Calculated properties

formula	symmetry	case	functional	remark	result	lab value
Mn3NiAs2O9	C2	-	PBE+U	-	a 10.64 Å; unit-cell parameter b 8.479 Å; unit-cell edge length c 10.17 Å; conventional unit-cell parameter β 120.7 deg	-
HfTiV2O8	P2	-	r2SCAN	-	DOS within ~0.4 eV of E_F 0.255 states/eV per atom; near-E_F spin polarization 99.93 %; largest atomic spin magnetic moment 1.089 μ_B	-
ScFeO3	R3m	-	vdW-DF-C09	-	magnetization M 0.50 Bohr magnetons per atom	-
PbZnSSe	P3m1	on the lattice of PbCdSSe	HSE06@PBE	doubtful: the gap is so narrow that the bands may be crossed or inverted	computed minimum vertical band gap 0.188 eV	-
TaRuO4	P2_1/c	-	MACE-MPA-0 (machine-learned potential)	-	G_H 90.97 GPa; Hill Young's modulus E_H 243.4 GPa; Poisson's ratio (Hill) 0.338; longitudinal wave velocity of the polycrystalline aggregate 6.395 km s⁻¹; transverse sound velocity v_t of the polycrystalline aggregate 3.167 km s⁻¹; Debye temperature from elastic wave velocities 482.4 K	-
ZrHf4N5	Immm	-	PET-OMAD-S (machine-learned potential)	-	G_H 153.8 GPa; Hill Young's modulus E_H 385.7 GPa; Poisson's ratio (Hill) 0.254; longitudinal wave velocity of the polycrystalline aggregate 6.061 km s⁻¹; transverse sound velocity v_t of the polycrystalline aggregate 3.481 km s⁻¹; Debye temperature from elastic wave velocities 510.7 K	-
GaBP2	P-4m2	-	PET-OMat-S (machine-learned potential)	-	volume per atom 15.9 Å3/atom	-
rock-salt TiN	Fm-3m	at 3 GPa	PBEsol	-	a 4.197 Å; mass density 5.560 g cm⁻³; ⟨d_NN⟩ 2.098 Å; shortest N–X distance (X in the first shell) 2.098 Å; distance from nitrogen to the furthest atom in its first coordination sphere 2.098 Å; change in cell volume -0.973 %	TiN (Fm-3m) at ambient pressure: density = 5.43 g/cm³ (theoretical density); TiN (cubic, Fm-3m) at ambient pressure: a = 4.24 Å (298 K)